Relaxed structures from a DFT study of W on Si's site at the Si core of the basal 30° Shockley partial in SiC (P63mc)

They can include metastable forms and reference structures, such as a clean host or a free molecule. Learned potentials proposed many of the starting structures, and made any amorphous part.

The defect in the dipole's cell (C448Si447W, charge +1, net moment 1 μB), relaxed in r2SCAN:
896
Lattice="19.1785 -20.1684 -0.681 18.2296 20.1684 0.7312 0 0 12.3107" pbc="T T T"
Si 11.866 0.265 0.046
Si 20.795 -2.196 0.141
C 15.391 -0.33 0.086
C 17.272 -17.957 0.193
Si 20.837 -17.332 0.196
C 20.887 -15.441 0.25
C 20.891 -5.354 0.245
Si 19.096 -4.729 0.231
C 19.038 -2.834 0.162
C 24.436 -2.805 0.182
Si 15.485 -2.219 0.193
Si 26.218 -2.148 0.226
C 15.553 -15.434 0.285
Si 19.114 -14.809 0.26
C 19.141 -12.913 0.291
C 24.501 -12.926 0.315
Si 15.585 -12.288 0.324
Si 20.925 -12.291 0.292
C 15.591 -10.404 0.324
C 20.931 -10.398 0.304
Si 17.367 -9.773 0.302
Si 22.712 -9.765 0.326
C 17.36 -7.879 0.285
C 22.704 -7.861 0.32
Si 15.579 -7.261 0.298
Si 20.913 -7.247 0.286
C 15.559 -5.376 0.271
Si 13.778 -4.756 0.311
Si 24.473 -4.705 0.283
C 13.738 -2.863 0.275
Si 10.248 -2.318 0.337
C 13.805 -12.904 0.362
C 10.257 -10.392 0.425
C 26.288 -10.403 0.387
Si 12.036 -9.774 0.375
C 12.032 -7.893 0.356
Si 10.252 -7.285 0.416
Si 26.285 -7.226 0.403
C 10.248 -5.414 0.421
C 26.281 -5.315 0.375
Si 28.073 -9.774 0.455
C 28.069 -7.86 0.483
Si 8.478 -4.785 0.495
C 8.485 -2.906 0.535
C 31.685 -5.356 0.604
Si 29.914 -4.709 0.559
C 29.975 -2.81 0.634
Si 8.666 0.248 0.592
C 3.222 -2.845 0.667
Si 5 -2.221 0.651
Si 31.78 -2.193 0.706
C 5.074 -0.327 0.749
C 31.889 -0.298 0.842
Si 3.327 0.313 0.778
Si 35.428 0.322 0.84
Si 30.155 0.346 0.916
C 3.426 2.203 0.875
Si 7.05 2.787 0.939
C 8.847 2.115 0.99
C 30.205 2.242 1.024
Si 33.744 2.847 0.962
C 7.09 4.686 0.997
Si 5.303 5.337 0.965
Si 7.111 7.858 1.042
Si 28.483 2.972 1.137
Si 10.697 5.296 1.123
Si 32.019 5.376 1.068
C 10.69 7.211 1.126
C 28.491 4.825 1.158
Si 26.71 5.421 1.235
C 26.708 7.296 1.228
Si 12.473 7.85 1.208
Si 28.488 7.905 1.169
C 12.467 9.751 1.219
Si 24.927 10.4 1.226
C 24.929 12.28 1.222
C 24.998 2.247 1.304
C 12.496 4.684 1.259
C 23.182 4.752 1.317
Si 16.075 5.35 1.327
Si 21.402 5.374 1.339
C 16.052 7.246 1.284
C 21.384 7.264 1.308
Si 17.828 7.876 1.304
Si 23.153 7.898 1.282
C 17.819 9.765 1.293
C 23.15 9.776 1.264
Si 14.252 10.386 1.264
Si 19.598 10.399 1.292
C 14.259 12.288 1.285
C 19.606 12.292 1.3
Si 12.481 12.916 1.253
Si 17.832 12.914 1.31
Si 23.16 12.909 1.269
C 17.857 14.804 1.342
C 23.175 14.791 1.301
Si 16.089 15.437 1.343
Si 21.413 15.431 1.338
Si 25.07 0.349 1.425
C 14.338 2.19 1.421
C 19.702 2.217 1.425
Si 12.522 2.786 1.354
Si 17.912 2.839 1.425
Si 23.22 2.867 1.365
C 17.864 4.727 1.357
C 16.14 17.333 1.406
Si 17.93 17.964 1.42
C 23.34 -0.299 1.518
Si 19.796 0.324 1.533
C 18.007 19.859 1.497
C 18.052 -0.321 1.574
Si 14.447 0.299 1.599
C 19.933 -17.959 1.721
Si 18.17 -17.328 1.74
C 16.386 -2.846 1.733
C 21.725 -2.823 1.693
Si 18.138 -2.209 1.687
Si 23.494 -2.182 1.689
C 12.66 -0.352 1.694
C 18.216 -15.439 1.794
Si 16.448 -14.804 1.823
Si 21.793 -14.815 1.798
C 21.818 -12.916 1.829
Si 18.251 -12.29 1.834
C 18.259 -10.402 1.84
Si 20.036 -9.769 1.839
C 14.693 -7.881 1.846
C 20.028 -7.872 1.826
Si 18.244 -7.254 1.817
C 18.221 -5.365 1.781
C 23.58 -5.336 1.821
Si 16.435 -4.74 1.793
Si 21.776 -4.72 1.776
C 27.215 -2.729 1.832
Si 12.824 -2.234 1.807
C 16.471 -12.913 1.854
Si 12.924 -12.274 1.912
Si 23.605 -12.296 1.852
C 12.927 -10.398 1.905
C 23.609 -10.397 1.871
Si 14.701 -9.772 1.866
Si 25.392 -9.766 1.918
C 25.386 -7.853 1.927
Si 12.911 -7.266 1.883
Si 23.595 -7.235 1.864
C 12.892 -5.38 1.866
Si 11.111 -4.758 1.943
Si 27.197 -4.666 1.916
Si 9.364 -9.774 1.973
C 9.362 -7.899 1.961
Si 7.59 -7.276 2.021
Si 28.97 -7.231 2.04
C 7.598 -5.401 2.045
C 11.064 -2.832 1.95
C 28.981 -5.321 2.06
Si 5.839 -4.75 2.105
Si 7.665 -2.259 2.117
Si 32.593 -4.725 2.168
C 5.876 -2.856 2.164
C 32.647 -2.827 2.24
Si 2.352 -2.208 2.217
Si 29.067 -2.16 2.158
C 7.826 -0.367 2.196
Si 34.445 -2.201 2.273
C 2.422 -0.313 2.295
Si 0.671 0.319 2.318
Si 6.026 0.287 2.278
Si 27.636 0.548 2.341
C 34.527 -0.306 2.369
Si 32.772 0.331 2.406
C 6.125 2.175 2.446
Si 4.345 2.82 2.431
C 29.276 -0.293 2.455
C 32.848 2.22 2.496
C 4.394 4.714 2.489
Si 9.78 2.727 2.62
Si 31.097 2.863 2.565
C 9.791 4.646 2.626
C 31.126 4.75 2.612
Si 8 5.308 2.56
C 8.008 7.222 2.587
C 27.619 2.365 2.699
Si 29.371 5.419 2.69
C 29.376 7.295 2.7
Si 9.793 7.847 2.655
C 9.788 9.754 2.683
Si 11.572 10.388 2.749
Si 25.852 2.92 2.814
C 25.827 4.79 2.791
Si 13.394 5.328 2.8
Si 24.053 5.399 2.84
C 13.376 7.23 2.762
C 18.721 7.255 2.849
C 24.043 7.282 2.818
Si 15.155 7.865 2.811
Si 20.493 7.885 2.844
Si 25.817 7.905 2.773
C 15.146 9.758 2.808
C 20.487 9.77 2.829
C 25.815 9.777 2.756
Si 16.928 10.393 2.83
Si 22.263 10.403 2.808
C 11.573 12.298 2.776
C 16.935 12.29 2.844
C 22.269 12.29 2.81
Si 15.158 12.913 2.834
Si 20.498 12.915 2.839
C 11.605 2.136 2.896
C 22.353 2.23 2.922
Si 15.235 2.824 2.949
Si 20.571 2.851 2.948
C 15.19 4.714 2.867
C 20.526 4.737 2.89
Si 18.743 5.362 2.888
C 15.185 14.806 2.867
C 20.52 14.801 2.871
Si 18.754 15.435 2.89
C 18.8 17.329 2.948
C 26.051 -0.25 2.976
Si 22.437 0.338 3.037
C 17.034 2.207 2.973
C 15.399 -0.334 3.13
C 20.694 -0.311 3.088
Si 17.142 0.312 3.086
C 19.044 -2.834 3.238
Si 20.805 -2.198 3.21
C 17.272 -17.956 3.27
Si 20.838 -17.333 3.272
C 20.888 -15.442 3.327
Si 19.114 -14.809 3.337
C 15.559 -5.377 3.346
C 20.892 -5.354 3.321
Si 19.098 -4.729 3.308
C 13.738 -2.867 3.332
C 24.446 -2.788 3.259
Si 15.484 -2.222 3.258
Si 26.231 -2.116 3.28
Si 11.789 0.255 3.295
C 15.554 -15.434 3.362
C 13.806 -12.904 3.44
C 19.141 -12.913 3.368
C 24.499 -12.923 3.393
Si 15.585 -12.288 3.4
Si 20.925 -12.291 3.369
C 15.591 -10.404 3.399
C 20.931 -10.398 3.381
Si 17.367 -9.773 3.379
Si 22.712 -9.766 3.403
C 12.032 -7.893 3.433
C 17.36 -7.88 3.361
C 22.703 -7.863 3.398
Si 15.58 -7.262 3.376
Si 20.914 -7.246 3.363
C 26.283 -5.301 3.443
Si 13.779 -4.758 3.384
Si 24.477 -4.693 3.357
C 10.256 -10.39 3.503
C 26.288 -10.405 3.465
Si 12.036 -9.774 3.45
Si 28.072 -9.772 3.532
Si 10.252 -7.287 3.485
Si 26.286 -7.218 3.474
C 10.247 -5.417 3.491
C 28.068 -7.856 3.559
Si 8.476 -4.791 3.584
Si 29.902 -4.703 3.634
C 8.473 -2.917 3.646
Si 10.227 -2.317 3.597
C 31.677 -5.352 3.681
C 3.222 -2.844 3.739
C 29.943 -2.805 3.706
Si 5.001 -2.221 3.72
Si 31.761 -2.187 3.782
C 5.084 -0.326 3.793
Si 3.331 0.312 3.835
Si 8.592 0.262 3.841
C 31.865 -0.294 3.935
Si 35.43 0.322 3.918
C 3.429 2.203 3.949
Si 30.11 0.354 4.003
Si 7.036 2.803 4.024
Si 33.744 2.848 4.038
Si 5.3 5.342 4.044
C 8.812 2.139 4.086
C 30.206 2.24 4.107
C 7.082 4.696 4.077
Si 32.02 5.376 4.144
Si 7.111 7.858 4.12
C 10.216 -0.507 4.16
Si 28.477 2.929 4.221
C 28.486 4.802 4.24
Si 10.699 5.296 4.197
C 10.691 7.211 4.202
Si 28.487 7.908 4.247
C 12.502 4.688 4.33
Si 26.712 5.418 4.311
C 26.709 7.295 4.305
Si 12.474 7.85 4.285
C 12.466 9.752 4.296
C 23.15 9.777 4.341
Si 14.251 10.388 4.341
Si 24.927 10.401 4.303
C 24.93 12.281 4.299
Si 12.477 12.92 4.33
Si 23.16 12.909 4.345
C 24.995 2.265 4.378
Si 12.535 2.796 4.425
Si 23.219 2.871 4.438
C 17.862 4.725 4.435
C 23.18 4.755 4.394
Si 16.074 5.348 4.405
Si 21.402 5.376 4.416
C 16.052 7.245 4.362
C 21.384 7.266 4.385
Si 17.827 7.876 4.381
Si 23.153 7.899 4.358
C 17.819 9.765 4.37
Si 19.598 10.399 4.37
C 14.256 12.29 4.362
C 19.606 12.292 4.378
Si 17.832 12.914 4.388
C 17.858 14.804 4.42
C 23.176 14.792 4.374
Si 16.089 15.437 4.42
Si 21.413 15.431 4.413
Si 25.102 0.378 4.474
C 14.355 2.191 4.494
C 19.699 2.216 4.502
Si 17.91 2.837 4.502
C 16.142 17.332 4.483
Si 17.931 17.964 4.498
C 23.356 -0.287 4.578
Si 19.786 0.323 4.608
C 18.007 19.859 4.576
Si 23.491 -2.171 4.749
C 18.034 -0.32 4.652
Si 14.532 0.298 4.661
C 19.935 -17.96 4.799
Si 18.171 -17.329 4.817
C 16.376 -2.843 4.809
C 21.726 -2.82 4.767
Si 18.132 -2.208 4.761
C 12.844 -0.367 4.75
C 18.216 -15.439 4.871
Si 16.448 -14.805 4.901
Si 21.79 -14.811 4.877
C 16.47 -12.912 4.932
C 21.817 -12.913 4.907
Si 18.251 -12.29 4.912
Si 23.605 -12.295 4.93
C 18.258 -10.402 4.918
C 23.609 -10.396 4.949
Si 14.706 -9.777 4.944
Si 20.036 -9.769 4.917
C 14.704 -7.894 4.924
C 20.027 -7.872 4.903
Si 18.242 -7.254 4.894
Si 23.595 -7.234 4.938
C 12.926 -5.419 4.944
C 18.218 -5.365 4.857
C 23.58 -5.335 4.895
Si 16.43 -4.738 4.87
Si 21.777 -4.718 4.851
C 27.2 -2.731 4.9
Si 12.869 -2.261 4.881
Si 12.924 -12.274 4.989
C 12.928 -10.397 4.983
Si 25.393 -9.764 4.994
C 9.365 -7.891 5.039
C 25.387 -7.848 5.002
Si 12.928 -7.286 4.96
Si 11.152 -4.838 5.017
Si 27.192 -4.663 4.986
C 11.165 -3.009 5.02
Si 9.366 -9.77 5.051
Si 7.588 -7.277 5.1
Si 28.968 -7.229 5.116
C 7.59 -5.406 5.125
C 28.976 -5.32 5.138
Si 5.83 -4.756 5.184
Si 32.592 -4.726 5.241
C 5.844 -2.87 5.244
Si 7.602 -2.251 5.199
Si 29.033 -2.147 5.231
C 32.648 -2.829 5.307
Si 2.359 -2.208 5.295
Si 34.446 -2.201 5.346
C 7.614 -0.357 5.296
C 2.441 -0.313 5.371
C 34.532 -0.306 5.442
Si 0.679 0.318 5.395
Si 5.929 0.303 5.369
C 29.167 -0.263 5.515
Si 32.782 0.333 5.471
C 6.101 2.189 5.526
Si 4.334 2.832 5.511
C 32.851 2.221 5.573
Si 31.101 2.867 5.636
C 4.388 4.721 5.567
Si 8.002 5.309 5.638
Si 9.798 2.74 5.687
C 9.796 4.653 5.703
C 31.127 4.752 5.689
C 8.008 7.222 5.665
Si 9.793 7.847 5.732
C 27.59 2.372 5.772
Si 29.373 5.422 5.759
C 13.374 7.228 5.84
C 29.377 7.296 5.775
C 9.788 9.755 5.76
C 25.816 9.779 5.834
Si 11.572 10.39 5.826
C 10.243 -0.516 5.899
Si 25.835 2.939 5.884
C 15.188 4.713 5.947
C 25.821 4.802 5.869
Si 13.392 5.325 5.881
Si 24.049 5.405 5.917
C 18.721 7.256 5.927
C 24.041 7.286 5.895
Si 15.154 7.864 5.889
Si 20.493 7.886 5.922
Si 25.817 7.906 5.85
C 15.145 9.758 5.886
C 20.487 9.771 5.906
Si 16.927 10.393 5.907
Si 22.263 10.404 5.886
C 11.571 12.3 5.854
C 16.935 12.29 5.921
C 22.27 12.292 5.888
Si 15.158 12.913 5.911
Si 20.499 12.915 5.917
C 15.184 14.806 5.943
C 20.521 14.802 5.949
C 25.942 -0.274 6.023
C 11.636 2.154 5.955
C 22.353 2.234 5.998
Si 15.232 2.823 6.029
Si 20.57 2.851 6.024
C 20.526 4.738 5.967
Si 18.743 5.363 5.965
Si 18.755 15.436 5.968
C 18.803 17.331 6.026
Si 22.439 0.344 6.098
Si 27.592 0.554 6.118
C 17.032 2.207 6.055
C 15.391 -0.33 6.241
C 20.696 -0.31 6.158
Si 11.866 0.265 6.202
Si 17.138 0.313 6.184
C 17.272 -17.956 6.348
C 19.039 -2.834 6.309
C 24.42 -2.8 6.336
Si 15.485 -2.219 6.347
Si 20.795 -2.197 6.278
Si 26.177 -2.118 6.312
Si 20.837 -17.332 6.352
C 15.553 -15.434 6.44
C 20.887 -15.441 6.405
Si 19.114 -14.809 6.416
C 19.141 -12.913 6.446
Si 20.925 -12.29 6.448
C 17.36 -7.879 6.44
Si 20.913 -7.246 6.439
C 15.559 -5.376 6.426
C 20.891 -5.354 6.396
Si 19.096 -4.729 6.383
Si 24.467 -4.701 6.432
C 13.738 -2.863 6.431
C 13.805 -12.904 6.518
C 24.501 -12.926 6.471
Si 15.585 -12.288 6.479
C 15.591 -10.404 6.48
C 20.931 -10.398 6.459
C 26.288 -10.402 6.543
Si 12.036 -9.774 6.53
Si 17.367 -9.773 6.457
Si 22.712 -9.765 6.48
C 12.032 -7.893 6.511
C 22.704 -7.861 6.474
Si 15.579 -7.261 6.454
Si 26.284 -7.22 6.55
C 26.277 -5.301 6.517
Si 13.778 -4.756 6.466
Si 10.248 -2.318 6.492
C 10.257 -10.391 6.581
Si 28.072 -9.772 6.609
C 28.067 -7.855 6.637
Si 10.252 -7.285 6.572
C 10.248 -5.414 6.576
Si 8.478 -4.785 6.651
Si 29.907 -4.702 6.703
C 8.485 -2.906 6.691
Si 8.666 0.248 6.747
C 31.679 -5.352 6.757
C 3.222 -2.845 6.823
C 29.961 -2.803 6.762
Si 5 -2.221 6.806
Si 31.776 -2.191 6.848
C 5.074 -0.327 6.905
Si 3.327 0.313 6.934
C 31.886 -0.296 6.994
Si 35.427 0.322 6.995
C 3.426 2.203 7.03
Si 30.155 0.352 7.06
C 8.847 2.115 7.145
Si 7.05 2.787 7.094
Si 33.743 2.847 7.116
Si 5.303 5.338 7.121
C 30.204 2.245 7.177
C 7.09 4.686 7.153
Si 32.019 5.376 7.223
Si 7.112 7.859 7.198
Si 28.483 2.977 7.289
C 28.489 4.827 7.315
Si 10.697 5.296 7.278
C 10.69 7.212 7.281
Si 28.488 7.906 7.325
C 12.496 4.684 7.414
Si 26.709 5.424 7.39
C 16.053 7.246 7.439
C 26.708 7.298 7.384
Si 12.473 7.851 7.363
Si 23.153 7.899 7.437
C 12.466 9.753 7.373
C 17.819 9.765 7.448
C 23.15 9.776 7.42
Si 14.251 10.388 7.419
Si 19.598 10.399 7.447
Si 24.927 10.4 7.381
C 14.256 12.29 7.44
C 24.929 12.28 7.378
Si 12.478 12.92 7.407
Si 23.16 12.909 7.425
Si 25.042 0.39 7.538
C 24.988 2.272 7.451
Si 12.522 2.786 7.509
Si 23.211 2.877 7.517
C 17.864 4.727 7.512
C 23.178 4.758 7.472
Si 16.075 5.35 7.482
Si 21.399 5.377 7.494
C 21.383 7.266 7.463
Si 17.828 7.876 7.459
C 19.606 12.292 7.455
Si 17.831 12.914 7.465
C 17.857 14.804 7.497
C 23.175 14.791 7.456
Si 16.088 15.437 7.497
Si 21.413 15.431 7.493
C 14.339 2.19 7.577
C 19.702 2.217 7.579
Si 17.913 2.839 7.58
C 16.139 17.333 7.559
Si 17.929 17.964 7.575
C 18.053 -0.321 7.728
C 23.327 -0.29 7.667
Si 19.796 0.324 7.685
C 18.006 19.859 7.652
C 21.701 -2.821 7.84
Si 18.139 -2.209 7.839
Si 23.451 -2.17 7.81
C 12.66 -0.352 7.849
Si 14.448 0.299 7.755
C 19.932 -17.959 7.877
Si 18.169 -17.328 7.895
C 18.216 -15.439 7.949
C 18.221 -5.365 7.935
Si 16.435 -4.739 7.947
Si 21.768 -4.718 7.928
C 16.387 -2.846 7.886
C 27.273 -2.736 7.927
Si 16.448 -14.805 7.979
Si 21.793 -14.815 7.953
C 16.471 -12.913 8.009
C 21.819 -12.915 7.985
Si 18.251 -12.29 7.99
Si 23.606 -12.295 8.007
C 18.259 -10.401 7.995
C 23.609 -10.395 8.026
Si 14.701 -9.771 8.022
Si 20.037 -9.769 7.994
C 14.693 -7.881 8.002
C 20.028 -7.871 7.981
Si 12.911 -7.266 8.038
Si 18.244 -7.253 7.972
Si 23.592 -7.237 8.017
C 12.892 -5.38 8.022
C 23.575 -5.335 7.972
Si 12.824 -2.234 7.962
Si 12.924 -12.274 8.067
C 12.927 -10.398 8.061
Si 9.364 -9.774 8.129
Si 25.393 -9.763 8.073
C 9.362 -7.899 8.116
C 25.387 -7.844 8.081
Si 11.112 -4.758 8.098
Si 27.203 -4.687 8.051
C 11.065 -2.832 8.106
Si 7.59 -7.276 8.177
Si 28.971 -7.232 8.194
C 7.598 -5.401 8.2
C 28.984 -5.318 8.214
Si 5.839 -4.75 8.261
Si 32.591 -4.725 8.32
C 5.876 -2.856 8.319
Si 7.665 -2.259 8.273
Si 29.124 -2.144 8.313
C 32.643 -2.826 8.389
Si 2.352 -2.208 8.373
Si 34.444 -2.201 8.426
C 7.826 -0.367 8.351
C 2.422 -0.313 8.45
Si 6.026 0.287 8.433
C 34.526 -0.306 8.523
Si 0.671 0.319 8.473
Si 27.647 0.563 8.471
C 29.281 -0.283 8.612
Si 32.772 0.332 8.56
C 6.125 2.175 8.601
Si 4.345 2.82 8.586
C 4.394 4.714 8.644
C 32.847 2.22 8.651
Si 31.097 2.864 8.72
Si 8.001 5.309 8.716
C 8.008 7.222 8.742
Si 9.78 2.727 8.775
C 9.791 4.646 8.781
C 31.125 4.75 8.768
Si 29.371 5.42 8.846
Si 9.793 7.847 8.81
C 9.788 9.756 8.838
C 27.617 2.367 8.855
C 25.826 4.79 8.947
C 13.376 7.23 8.916
C 29.376 7.295 8.856
Si 25.817 7.905 8.929
C 25.815 9.777 8.912
Si 11.572 10.389 8.904
C 11.573 12.299 8.932
Si 25.847 2.922 8.969
C 15.19 4.713 9.022
C 20.525 4.737 9.046
Si 13.394 5.328 8.955
Si 18.742 5.362 9.044
Si 24.051 5.4 8.995
C 18.721 7.255 9.005
C 24.043 7.282 8.973
Si 15.155 7.865 8.966
Si 20.493 7.886 9
C 15.146 9.758 8.963
C 20.487 9.771 8.984
Si 16.928 10.393 8.985
Si 22.263 10.403 8.964
C 16.935 12.29 8.999
C 22.269 12.29 8.966
Si 15.158 12.913 8.988
Si 20.498 12.915 8.995
C 15.184 14.806 9.021
C 20.519 14.801 9.026
Si 18.754 15.435 9.045
C 26.009 -0.193 9.089
C 11.605 2.136 9.051
C 17.035 2.206 9.128
C 22.353 2.234 9.078
Si 15.236 2.824 9.104
Si 20.57 2.851 9.104
C 18.799 17.33 9.103
C 20.691 -0.31 9.244
Si 17.143 0.312 9.242
Si 22.431 0.343 9.194
C 15.4 -0.334 9.286
C 17.272 -17.956 9.425
Si 20.838 -17.333 9.427
C 19.039 -2.833 9.393
C 24.326 -2.794 9.412
Si 15.485 -2.222 9.413
Si 20.795 -2.196 9.367
C 15.553 -15.434 9.517
C 20.888 -15.442 9.482
Si 19.114 -14.809 9.493
C 19.141 -12.913 9.524
C 24.499 -12.923 9.548
Si 20.925 -12.291 9.525
C 20.931 -10.398 9.536
Si 17.368 -9.772 9.534
C 17.36 -7.879 9.516
Si 15.58 -7.261 9.531
Si 20.913 -7.246 9.518
C 15.56 -5.376 9.501
C 20.891 -5.352 9.477
Si 13.779 -4.758 9.539
Si 19.095 -4.729 9.463
Si 24.453 -4.711 9.512
C 13.739 -2.867 9.487
W 26.24 -2.148 9.496
Si 11.789 0.255 9.45
C 13.806 -12.904 9.595
Si 15.585 -12.288 9.555
C 15.592 -10.404 9.555
C 26.288 -10.403 9.62
Si 12.036 -9.774 9.606
Si 22.712 -9.766 9.558
C 12.032 -7.893 9.588
C 22.703 -7.862 9.553
Si 10.252 -7.287 9.64
Si 26.285 -7.218 9.631
C 10.247 -5.417 9.647
C 26.284 -5.275 9.602
C 10.256 -10.39 9.659
Si 28.072 -9.772 9.687
C 28.068 -7.853 9.715
Si 8.476 -4.791 9.74
C 31.681 -5.354 9.836
Si 29.908 -4.707 9.792
C 8.473 -2.917 9.801
Si 10.227 -2.316 9.753
C 3.222 -2.844 9.894
C 29.961 -2.806 9.868
Si 5.001 -2.221 9.875
Si 31.774 -2.187 9.941
C 5.083 -0.326 9.948
Si 3.331 0.312 9.991
Si 8.593 0.262 9.997
C 31.868 -0.293 10.091
Si 35.429 0.322 10.073
C 3.429 2.203 10.104
Si 30.116 0.358 10.166
C 8.812 2.139 10.241
Si 7.036 2.803 10.179
Si 33.744 2.848 10.194
C 7.082 4.696 10.232
Si 5.3 5.343 10.199
C 10.216 -0.507 10.315
C 30.207 2.241 10.263
Si 32.02 5.376 10.3
Si 7.111 7.858 10.275
Si 28.477 2.929 10.381
C 28.485 4.8 10.395
Si 10.699 5.296 10.352
C 10.691 7.212 10.357
Si 12.474 7.85 10.44
Si 28.487 7.907 10.403
C 24.994 2.263 10.538
C 12.502 4.688 10.485
Si 26.712 5.416 10.469
C 16.052 7.245 10.517
C 21.384 7.265 10.54
C 26.709 7.293 10.461
Si 17.827 7.876 10.537
Si 23.153 7.898 10.514
C 12.467 9.751 10.451
C 17.819 9.765 10.526
C 23.15 9.776 10.497
Si 14.252 10.387 10.496
Si 19.598 10.399 10.525
Si 24.927 10.401 10.458
C 14.258 12.289 10.517
C 19.606 12.292 10.533
C 24.93 12.281 10.454
Si 12.48 12.918 10.486
Si 17.832 12.914 10.543
Si 23.16 12.909 10.5
C 23.176 14.792 10.529
C 14.355 2.191 10.649
Si 12.535 2.796 10.58
Si 23.216 2.871 10.597
C 17.862 4.725 10.59
C 23.18 4.755 10.55
Si 16.074 5.348 10.56
Si 21.401 5.376 10.572
C 17.857 14.804 10.575
Si 16.089 15.437 10.575
Si 21.413 15.431 10.568
C 16.14 17.333 10.637
C 23.347 -0.284 10.741
Si 25.087 0.38 10.658
C 19.7 2.216 10.659
Si 17.91 2.837 10.658
Si 17.93 17.964 10.653
C 18.007 19.859 10.731
C 18.035 -0.32 10.809
Si 14.533 0.298 10.817
Si 19.787 0.323 10.768
C 21.702 -2.82 10.935
Si 18.132 -2.208 10.92
Si 23.452 -2.165 10.944
C 12.845 -0.367 10.906
C 19.935 -17.96 10.954
Si 18.17 -17.329 10.973
C 18.216 -15.439 11.027
Si 21.79 -14.811 11.032
Si 18.242 -7.253 11.05
C 18.218 -5.364 11.014
Si 16.43 -4.738 11.026
Si 21.769 -4.718 11.011
C 16.376 -2.843 10.966
Si 12.87 -2.261 11.036
Si 16.448 -14.805 11.057
C 16.47 -12.912 11.087
C 21.817 -12.913 11.062
Si 12.924 -12.274 11.144
Si 18.251 -12.29 11.068
Si 23.605 -12.295 11.086
C 12.928 -10.397 11.138
C 18.258 -10.401 11.073
C 23.609 -10.395 11.104
Si 14.706 -9.777 11.099
Si 20.036 -9.769 11.072
Si 25.393 -9.764 11.15
C 14.704 -7.894 11.079
C 20.027 -7.871 11.059
Si 12.928 -7.286 11.116
Si 23.593 -7.237 11.096
C 12.926 -5.419 11.099
C 23.576 -5.335 11.054
Si 9.366 -9.77 11.207
C 9.365 -7.891 11.195
C 25.387 -7.846 11.158
Si 11.152 -4.838 11.173
Si 27.221 -4.705 11.179
C 11.165 -3.009 11.175
C 27.3 -2.802 11.151
Si 7.588 -7.278 11.256
Si 28.978 -7.242 11.275
C 7.59 -5.406 11.28
C 28.997 -5.341 11.297
Si 5.829 -4.756 11.339
Si 32.594 -4.727 11.399
C 5.844 -2.87 11.399
Si 7.602 -2.251 11.354
Si 29.088 -2.153 11.425
C 32.651 -2.83 11.469
Si 2.358 -2.209 11.45
Si 34.447 -2.201 11.504
C 7.614 -0.357 11.451
C 2.44 -0.313 11.526
Si 5.929 0.303 11.524
C 34.533 -0.306 11.598
Si 0.679 0.318 11.55
Si 32.783 0.332 11.63
C 29.176 -0.267 11.676
C 6.101 2.189 11.681
C 32.851 2.221 11.729
Si 4.334 2.832 11.666
C 4.388 4.721 11.722
Si 9.798 2.74 11.843
Si 31.101 2.866 11.795
C 31.127 4.751 11.844
Si 8.002 5.309 11.793
C 8.008 7.222 11.82
C 27.592 2.366 11.927
C 9.796 4.653 11.858
Si 29.373 5.421 11.915
C 29.377 7.296 11.93
Si 9.794 7.846 11.887
C 9.789 9.755 11.915
Si 25.839 2.93 12.049
C 25.822 4.795 12.027
Si 13.392 5.325 12.036
C 13.374 7.228 11.995
Si 15.154 7.864 12.044
Si 25.818 7.905 12.006
C 15.145 9.757 12.041
C 25.816 9.779 11.989
Si 11.575 10.385 11.981
Si 22.263 10.403 12.041
C 11.578 12.292 12.009
C 22.27 12.292 12.043
C 10.243 -0.516 12.054
C 11.636 2.154 12.111
C 15.188 4.713 12.103
C 20.527 4.737 12.123
Si 18.743 5.362 12.121
Si 24.05 5.402 12.073
C 18.721 7.255 12.082
C 24.042 7.284 12.051
Si 20.494 7.885 12.078
C 20.487 9.77 12.062
Si 16.928 10.393 12.062
C 16.936 12.289 12.076
Si 15.159 12.912 12.066
Si 20.498 12.915 12.072
C 15.186 14.805 12.099
C 20.521 14.802 12.104
Si 18.755 15.436 12.123
C 25.958 -0.302 12.178
C 17.032 2.207 12.211
C 22.355 2.232 12.158
Si 15.232 2.823 12.185
Si 20.572 2.851 12.182
C 18.802 17.331 12.181
C 20.698 -0.309 12.32
Si 17.138 0.313 12.34
Si 22.441 0.343 12.27
Si 27.599 0.548 12.289
